Compound, System, Functional, Remark, Interstitial segregation energy with respect to bulk RuAl (negative if segregation is exothermic) [eV]
interstitial N at the Σ3 (112)[1-10] symmetric tilt grain boundary in CsCl-type RuAl, "most stable interstitial site, one solute atom per 0.87 nm²", DFT (r2SCAN), not checked against measurements; the host has moments that may be an artifact, -1.01